ZrSi2-type HfGe2 (010) on an orthorhombic MgTi2O5 (001) substrate by r2SCAN+rVV10 -> shortest distance across the interface 2.02 angstrom, interface dipole Δ -0.418 eV
P63/mmc AuSn(10-11) on P63/mmc Na3P(0001), fit 3 by r2SCAN+rVV10 (remark: this method failed a lab check: work of separation) -> separation work 1.36 J/m2
Mg3Ga2Se6 (space group C2), carriers: electrons by HSE06 with spin-orbit coupling where it matters, over all directions -> effective mass of electrons 0.21 mₑ
cubic RuGe (100)/monoclinic HgCdO2 (11-1) heterojunction by r2SCAN+rVV10 with HSE06 band edges -> band offset VBM(RuGe) − VBM(HgCdO2) 1.47 eV, band offset CBM(RuGe) − CBM(HgCdO2) 0.166 eV
wurtz-kesterite Ag2ZnSiS4 (010) on an orthorhombic Ag3AsS4 (010) substrate by r2SCAN+rVV10 -> separation work 0.688 J/m2, shortest distance across the interface 2.40 angstrom, interface dipole Δ 0.252 eV
Pb (100)/1L ZrS2 contact by r2SCAN+rVV10 -> W_ad (unrelaxed) 0.479 J/m2, interfacial spacing 2.97 angstrom, contact work function 3.99 eV, vacuum level change (sheet-covered minus bare surface) 1.28 eV
ZrN (100)/1L SnO contact by r2SCAN+rVV10 with HSE06 band edges (remark: this method failed a lab check: a barrier's change between two contacts, against spectra) -> n-type SBH 1.05 eV, p-type SBH 2.94 eV
interface of AlxGa1−xN (x = 0.375) with InxAl1−xN (x = 0.125), pseudomorphic on In0.125Al0.875N(0001) by HSE06 with spin–orbit coupling (remark: this method failed a lab check: barrier for holes) -> band offset VBM(Al0.375Ga0.625N) − VBM(In0.125Al0.875N) 0.195 eV
Mo2NiP (space group C2/m) by r²SCAN -> volume per atom 13.0 Å3/atom
β-Al1.25Ga0.75O3/β-Al0.75In0.5Ga0.75O3 on β-Al0.5Ga1.5O3(010) by a dielectric-dependent hybrid with spin–orbit coupling (remark: this method failed a lab check: barrier for holes) -> band offset VBM(β-Al1.25Ga0.75O3) − VBM(β-Al0.75In0.5Ga0.75O3) -0.158 eV
hexagonal NbN (10-12)/cubic LaN (100) stack by r2SCAN+rVV10 with HSE06 band edges (remark: this method failed a lab check: a barrier's change between two metals on one substrate) -> n-type SBH -0.593 eV, p-type SBH 1.23 eV
Fm-3m Cu(111) on P63mc CdS(11-20) by r2SCAN+rVV10 -> shortest distance across the interface 2.29 angstrom, interface dipole Δ 0.201 eV
a-Al2O3–La3Mg interface by r²SCAN (remark: a learned potential made the glass; this method failed a lab check: effective work function on HfO₂) -> effective work function 3.35 eV
Cmcm Hf3AlN(001) on P4mm BaTiO3(110) by r2SCAN+rVV10 -> shortest distance across the interface 2.11 angstrom, interface dipole Δ 0.107 eV
TiN (100)/1L SnS contact by r2SCAN+rVV10 -> W_ad (unrelaxed) 0.655 J/m2, interfacial spacing 2.98 angstrom, contact work function 2.80 eV, vacuum level change (sheet-covered minus bare surface) 0.517 eV
hexagonal C (0001)/rhombohedral CaUO4 (01-12) stack by r2SCAN+rVV10 with HSE06 band edges (remark: this method failed a lab check: a barrier's change between two metals on one substrate) -> n-type SBH 0.725 eV, p-type SBH 2.86 eV
bilayer of HgPSe3 by r2SCAN+rVV10 -> k_n 47.7 GPa/nm, interlayer sliding stiffness 10.5 GPa/nm, vertical separation Δz from the lower layer's top atom to the upper layer's bottom atom 2.52 angstrom
tetragonal Fe2B (101)/cubic ZnSe (110) stack by r2SCAN+rVV10 with HSE06 band edges (remark: this method failed a lab check: a barrier's change between two metals on one substrate) -> n-type SBH 0.709 eV, p-type SBH 1.63 eV
tetragonal ordered In0.5Ga0.5N (space group I-42d) by derived from HSE06 and from an estimate of the branch point (r2SCAN) -> shifted branch point energy E_BP above the conduction band edge 0.36 eV
cubic Lu2Ti2O7 (100) on a cubic RbBr (100) substrate by r2SCAN+rVV10 -> separation work 0.586 J/m2, shortest distance across the interface 2.55 angstrom, interface dipole Δ 1.72 eV
a-Al2O3–Sn3Sc interface by r²SCAN (remark: a learned potential made the glass; this method failed a lab check: effective work function on HfO₂) -> effective work function 3.87 eV
fcc Pt (111) on a TiO2 (100) (P4_2/mnm) substrate by r2SCAN+rVV10 (remark: this method failed a lab check: work of separation) -> separation work 0.762 J/m2
R-3 NaBiO3(0001) on P4mm BaTiO3(100) by r2SCAN+rVV10 -> separation work 0.702 J/m2, shortest distance across the interface 2.14 angstrom, interface dipole Δ -2.13 eV
NiSi on AlSb(110) by r2SCAN with HSE06 band edges (remark: this method failed a lab check: a barrier's change between two contacts on one III–V crystal; this method failed a lab check: a barrier's change between two nitrides or other such compounds on Si or Ge) -> n-type SBH 0.883 eV, p-type SBH 0.688 eV